formula & symmetry & case & functional & remark & result \\
\hline
Si(100)-(2×1), with one Cl on each dimer atom & - & BCl3 adsorbed, 1.18 nm² cell & transition-state theory on optB88-vdW//r2SCAN+rVV10 & not checked against measurements & log10 of the rate constant of molecular desorption in s⁻¹ (150 °C) 12.5 \\
beta-Ga2O3 & C2/m & Pt on Ga's site, in its lowest form at each charge & DD-r2SCAN & the supercell may bias an open shell's anisotropy; not checked against measurements & slope of the formation energy with tensile biaxial strain in the (001) plane (charge 0) -119 meV/%; slope of the formation energy with tensile strain under uniaxial stress along [100] (charge 0) 0 meV/% \\
HfZrO₄ & P1̄ & P interstitial, ordered alloy & r2SCAN with HSE06 band edges & a lower state may be missing; such peaks were too low in GaN & emission peak if radiative (hole capture at charge -3) 2.88 eV \\
monoclinic ZrO₂ & - & pair made of a Cl-on-O substitution and a F-on-O substitution, charge +2, on the O site with 3 Zr at 2.05 to 2.16 Å, atom: F with 3 Zr at 2.16 to 2.43 Å, 4 O at 2.54 to 2.63 Å and 1 Cl at 2.71 Å, part of the defect & r2SCAN ΔSCF & such values missed their lab check, which had only other elements & core-level F 1s binding-energy shift (relative to F on O's site at charge +1) -0.12 eV; initial-state part of the F 1s shift (relative to F on O's site at charge +1) -0.05 eV; final-state (screening) part of the F 1s shift (relative to F on O's site at charge +1) -0.07 eV \\
Σ5 (310)[001] symmetrical tilt grain boundary of CsCl-type NiAl with interstitial oxygen & - & 1.29 at/nm² of solute & RPBE & not checked against measurements & segregation energy from the same sort of site in bulk NiAl (negative if bound) (most stable site) -1.91 eV \\
rearranged form of amorphous Ta2O5 with OH & - & 1.27 nm² surface cell & HSE06//r2SCAN+rVV10 & one patch of a glass that a learned potential made & highest occupied level of the slab's upper half (relative to vacuum) -7.77 eV; lowest unoccupied level of the slab's upper half (relative to vacuum) -2.76 eV \\
aqueous cleavage of the Si-Si bond of SiH2(OH)-SiH2PH2 (a cluster model of phosphorus-doped silicon) by HF & - & 3 additional explicit H₂O, etchant at 1 mol L⁻¹, associative reaction path & ωB97M-V/C-PCM//B3LYP-D4 & this method missed its lab check & Gibbs energy of the reactant complex relative to the separated reactants (25 °C) 23.7 kJ/mol; Gibbs energy of the first transition state relative to the separated reactants (Si-F forms and H transfer, 25 °C) 65.0 kJ/mol; Gibbs energy of the intermediate relative to the separated reactants (adduct, 25 °C) 58.8 kJ/mol; Gibbs energy of the second transition state relative to the separated reactants (Si-Si breaks and 2 H transfers, 25 °C) 90.8 kJ/mol; Gibbs energy of the product complex relative to the separated reactants (25 °C) -96.9 kJ/mol \\
bare Ru(0001) & - & C atom (bonded to 3 H and N; one of 6 alike) of intact adsorbed HfCp(NMe2)3, coverage 0.99 per nm² & r2SCAN on r2SCAN+rVV10 geometries & - & Bader charge of C (ground state) 0.30 e; Bader charge of C (with the core hole, counting its charge) -0.79 e; adsorbate's gain of Bader electrons with the core hole (which overstates the charge transfer) 0.62; range of the initial-state C 1s shifts over the like atoms (highest less lowest) 0.12 eV \\
amorphous InGaZnO₄ with a low mass density of 5.24 g cm⁻³ & - & In atom (bonded to 6 O at 2.14 to 2.30 Å), undefected host, quenched structure no. 2 & HSE06 on r2SCAN geometries & such values missed their lab check, which had only other elements; a learned potential made the glass & quadrupole coupling C_Q of ¹¹⁵In 60 MHz \\
bare (100) facet of NiO & - & etch step HCl(g) → Cl (on 1 Ni) + H (on 1 O) (HCl splitting its H-Cl bond, starting over Ni and O), 1.38 nm² surface cell & RPBE//r2SCAN+rVV10 & not checked against measurements; no Hubbard U & reaction energy (from the separated reactants to the product) -0.64 eV \\
an α-In2Se3-type monolayer of In2S3 in its polar form & - & the polar form is taken with its fourfold metal below and sixfold above, doped by two symmetric gates, carriers at 300 K, atoms held fixed, steps are vacuum above minus below, each extrapolated to the plane midway between the outermost atoms & r2SCAN+rVV10 & not checked against measurements & electrostatic potential step with 10×10¹³ holes per cm² -1230.7 mV; electrostatic potential step with 3×10¹³ holes per cm² -1513.6 mV; electrostatic potential step with 1×10¹³ holes per cm² -1596.9 mV; electrostatic potential step with no carriers -1639.4 mV; electrostatic potential step with 1×10¹³ electrons per cm² -1597.6 mV; electrostatic potential step with 3×10¹³ electrons per cm² -1512.6 mV \\
the aqueous cleavage of the Ge-H bond of Ge(GeH3)2(OH)-H (a cluster model of germanium) by HF & - & 3 further explicit waters, etchant at 1 mol/L, an alternative to the lowest path found, associative path & r2SCAN-D4/SMD//B3LYP-D4 & this method missed its lab check; ωB97M-V's barriers for Ge and SiGe are far above those from measured etch rates & Gibbs energy barrier at 25 °C (largest rise from the reactants or any minimum reached first) 107.0 kJ/mol \\
reaction Mo((CH3)3CN)2(N(CH3)2)(NH3)* → Mo((CH3)3CN)2(N(CH3)2)(NH2)* + H* on Mo/N-terminated β-Mo2N(001) & - & - & RPBE//rev-vdW-DF2 & this method puts whole depositions too far uphill; the program warned about an electronic state & reaction energy (each species adsorbed separately) -1.29 eV \\
amorphous multicomponent oxide with In, Ga and Zn cations in a mole ratio of 3:1:1 & - & O atom (neighbours Ga at 1.82 Å (which has 5 O), In at 2.04 Å (5 O), In at 2.12 Å (6 O); 2.85 Å from the defect) at interstitial H (charge -1; as H on metal; nearest metals In at 2.0 Å, In at 2.0 Å, In at 2.8 Å, In at 2.9 Å and In at 3.0 Å) & HSE06 ΔSCF on r2SCAN geometries & not checked against measurements; a learned potential made the glass; usually not the lowest form at this charge; includes a lasting rearrangement of the glass; without the cell's charged background, about 0.2 eV higher per unit of positive charge & core-level O 1s binding-energy shift (relative to its element's mean in the defect-free film) -0.18 eV \\
gas-phase reaction e + MoS₃ → MoS₂ + S⁺ + 2e & - & - & PBE0-D3(BJ)//ωB97X-D3(BJ) & not checked against measurements & thermochemical threshold energy at 0 K 14.54 eV \\
pseudomorphic Os on TiN(111), with a full layer of O in the places of the next N & - & - & GGA-PBEsol & the same calculation in r2SCAN+rVV10 missed its lab check on wetting; an idealized termination & energy per atom to add monolayer 1 from the unstrained bulk metal (negative if it wets) 3.69 eV; energy per atom to add monolayer 2 from the unstrained bulk metal -0.45 eV; energy per atom to add monolayer 3 from the unstrained bulk metal 0.35 eV; change in surface energy from the first monolayer, against the bulk metal 7.65 J/m²; binding energy per atom of the first monolayer against free atoms (positive if bound) 5.77 eV \\
amorphous Al₂O₃ with 7.2 OH/nm² & - & dicarbonyl(methylcyclopentadienyl)(nitrosyl)molybdenum adsorbed on a full inhibitor layer of (dimethylamino)trimethylsilane (bound by SiMe3(NMe2) + H* → SiC3H9* + C2H7N; 2.7 per nm²), less one molecule per cell,, 1.11 nm² supercell & transition-state theory on ωB97M-V//r2SCAN+rVV10 & not checked against measurements; one patch of a glass that a learned potential made; the slab has a lower form; with estimated vibrations & Arrhenius activation energy of molecular desorption (250 °C) 1.02 eV; log10 of the rate constant of molecular desorption in s⁻¹ (150 °C) 7.4; log10 of the rate constant of molecular desorption in s⁻¹ (250 °C) 9.8; log10 of the rate constant of molecular desorption in s⁻¹ (350 °C) 11.3 \\
(0001) face of beta-Si₃N₄ carrying 6.0 NH₂ sites and 6.0 NH sites per nm² & - & band of the rock of CH3 bonded to Si (the highest in wavenumber of 4 such; 2 modes per cell) at the reacting site after the step N-H* + SiMe3(NMe2) → N-SiMe2(NMe2)* + CH4, cell area 1.5 nm² & r2SCAN+rVV10 & the product may have lower forms & share of the named motion in the band 65 % \\
dried a-SiO₂ with strained, exposed Si atoms and 1.4 free OH groups per nm² & - & Zr atom (in C9H24N3Zr; bonded to 3 N, and to 3 O of the surface) of reacted Zr(NEtMe)4 (split into C9H24N3Zr (on O and Si) and C3H8N (on Si)), adsorbed at an areal density of 0.69/nm² & PBEsol ΔSCF on r2SCAN+rVV10 geometries & its lab check passed, but had no case like this; one small patch, and a learned potential made the glass; the surface is metastable, as it has a lower form; its calibration, in a metal, may not carry over; other products may be lower; less sure for a transition metal in a compound & core-level Zr 3d5/2 binding energy (from the vacuum level of the adsorbate-free surface, calibrated to one measured line) 185.84 eV \\
thermal ALD of Ir on Ir(211) from Ir(acac)(CO)2, then O2 & - & doses: 10 Pa for 2 s then 100 Pa for 10 s, with 5 s purges, acac: acetylacetonate & a mean-field microkinetic model on rev-vdW-DF2 (worse than guessing on published processes) & this model missed its lab check; every site acts as a step edge in the model; the precursor already loosens a ligand as it lands; the model has no sink for the precursor's carbon, so any that stays limits growth; self-limited growth & net Ir growth per cycle (200 °C) 1.1 atoms/nm²; net Ir growth per cycle (300 °C) 5.3 atoms/nm² \\
gas-phase dissociation SnMe3(OSiH3) → SnMe3 + SiH3O & - & - & r2SCAN-D4//ωB97X-D3(BJ) & not checked against measurements & bond dissociation energy at 0 K 4.16 eV \\
interstitial O in amorphous In-Zn oxide (In:Zn = 1:2) & - & at a site where it rests at charge 0 as a peroxide ion, with O bonded to Zn at 1.97 Å, In at 2.09 Å, and O bonded to Zn at 2.06 Å, Zn at 2.12 Å, Zn at 2.18 Å & HISS & a learned potential made the glass; not checked against measurements, and a related check on crystals missed; a single hole may be bound too weakly; one site in one model; a lower form of another sort isn't counted & transition level below conduction band (0/-1) 0.44 eV; transition level below conduction band (-1/-2) 1.19 eV; transition level above valence band (0/-1) 2.46 eV; transition level above valence band (-1/-2) 1.72 eV \\
the gas-phase ligand exchange AlH(CH3)2 + SiCl4 → AlH(CH3)Cl + SiCl3CH3 & - & - & r2SCAN-D4//ωB97X-D3(BJ) & not checked against measurements & activation enthalpy at 298 K (from separated reactants, singlet path) 71.7 kJ/mol \\
Gd impurity replacing Hf at the 180° DW on (010) in the polar o-phase (Pca2_1) of HfO₂ & - & DW type: tetragonal pattern conserved with no polar-layer offset, charge: -1, defect position in nonpolar parent cell: (0, 0, 0), DW area per defect: 53 Å², DW motion: O stays in its cation tetrahedron & r2SCAN+rVV10 & not checked against measurements; uncorrected for its images' field, which can attract the wall & barrier for the wall to step through the defect (easier direction) 0.039 eV; barrier for the wall to step through the defect (harder direction) 0.298 eV; highest overall climb for the wall to pass the defect (easier direction) 0.453 eV; highest overall climb for the wall to pass the defect (harder direction) 0.519 eV \\